DFT results

carbon dangling bond (C on a top-layer Si site, with three C neighbors) near the interface between SiO₂ and the polar faces of 4H-SiC (model 4), 0.9 Å into the 4H-SiC from interface 1, the Si face, (0001), of 4H-SiC against SiO2, total charge +1, reaction: C-H → bare C + H in a nearby bond / HISS (remark: one path at one site in one model; the bonds that change differ from those named; the same calculation in HSE06 missed its lab check) / energy of the final state relative to the neutral passivated site alone and a hole at the valence edge of 4H-SiC: 1.71 eV